Computed values

We ran B3LYP on CuAgSb2Se4 in Pmn2_1 (at the lattice parameters of CuAgSb2S4) and found that its calculated minimum direct band gap is 1.810 eV.

When ScAsO3 in R3m is calculated with mTASK (remark: doubtful), the direction-averaged hole mass m_h (harmonic mean) is 2.917 m_e.

When Bi2AsSeCl in I-4m2 (at 1 GPa) is calculated with TPSS, the average volume per atom is 27.3 Å³ per atom.

We ran SOGGA on Mn2Co3Si in P6_3/mmc and found that its near-Fermi-level density of states (DOS, window half-width ≈ 0.4 eV) is 1.218 states/eV per atom, its degree of spin polarisation around E_F is -22.39 % and its largest on-site spin moment is 3.130 μB.

When OsTlBr6 in R-3m is calculated with DFT (PBEsol), the average volume per atom is 29.7 Å³ per atom.

When VI3 in C2/m is calculated with r²SCAN+D3(BJ), the density ρ is 5.053 g/cm³, the average nearest-neighbor distance is 2.745 Å, the a is 6.996 Å, the b-axis length is 12.02 Å, the c-axis length is 7.094 Å and the conventional-cell β is 108.0 °. Measurements on VI3 (phase not stated) find a density of 5.21 g/cm³ (298 K).

When KBe2F5 in C2 ([001] axis strained uniaxially by +1%) is calculated with HSE06+BSE, the binding energy of the lowest zero-momentum exciton is 2.111 eV, the first bright exciton energy E_X is 7.362 eV and the index of refraction at 589 nm (excitons included) is 1.376.

We ran HSE06 hybrid DFT on HfWTi2Si4 in Pmm2 (at 9 GPa) and found that its near-Fermi-level density of states (DOS, window half-width ≈ 0.2 eV) is 0.331 states/eV per atom.

We ran OFR2 on Pd6Si in P4/mmm (at 6 GPa) and found that its near-Fermi-level density of states (DOS, window half-width ≈ 0.2 eV) is 0.564 states/eV per atom.

When Sc5AuAg4 in P4/mmm is calculated with WC, the near-Fermi-level density of states (DOS, window half-width ≈ 0.2 eV) is 0.871 states/eV per atom.

When Sr3Mg2P4 in C2/m is calculated with DFT (PBEsol), the average volume per atom is 23.9 Å³ per atom.

We ran r²SCAN+SOC on Cu8In3Sn in R3m and found that its formation energy from the elements is 0.00 eV per atom.

When gamma-Ti3O5 in C2/c (+3% shear strain between [010] and [100]) is calculated with GFN1-xTB (tight binding) (remark: doubtful: the average over energy may be far from the value at the Fermi level itself, and can even change the other way), the near-Fermi-level density of states (DOS, window half-width ≈ 0.4 eV) is 1.376 states/eV per atom.

We ran PBE0 on Na2CdSiSe4 in I-42m and found that its calculated minimum direct band gap is 3.271 eV.

We ran DFT (PBEsol) on ordered Mg0.25Cd0.75Se in R3m and found that its direction-averaged hole mass m_h (harmonic mean) is 0.220 m_e.

When Nb3Co2NiSi3 in P3m1 is calculated with DFT (PBEsol), the average volume per atom is 14.9 Å³ per atom.